When Co2Ni2ZnSi5 (P-3m1) (spin-orbit: if heavy) is calculated with linear response in r2SCAN, the r2SCAN electron-phonon coupling constant λ including any spin-orbit correction is 0.20.
When Li2Ba5Ga2P4H2S2 (Imm2) is calculated with DFT (r2SCAN), the formation energy per atom is -1.20 eV atom⁻¹.
We ran r2SCAN with the coupling to phonons on Ti$_2$V$_3$C$_5$ (R$\bar{3}$m) (spin-orbit: if heavy) and found that its linear specific heat coefficient γ$_{el}$ (r2SCAN, incl. any SOC correction) is 19.95 mJ/(mol K²).
When GdTiNbO$_6$ (Pna2$_1$) (gap: HSE06, wavelength: 193, period: 100, width: 30, height: 150) is calculated with an index that was given by hand (remark: with an index that was given by hand), the WGP extinction ratio at 193 nm is 49.8 dB, the wire-grid polarizer transmittance at 193 nm is 28 %, the n$_{film}$(193 nm) is 2.20 and the 193 nm k value of the film is 1.13.